Computed values

formula & functional & remark & B height above the top atomic layer in charge state +1 [Å] & net Bader charge of B in the +1 charge state [e] & total spin magnetization for charge state 0 [μ_B] & shortest B–S bond length, charge state 0 [Å] & B height above the top atomic layer in charge state 0 [Å] & net Bader charge of B in the 0 charge state [e] \\
\hline
B adsorbed on free-standing single-layer 2H-MoS2 & HSE06 & the same atoms are lower as another defect; such sites, shapes and spins missed their lab check & 0.44 & 1.19 & 1 & 1.84 & 0.09 & 1.21 \\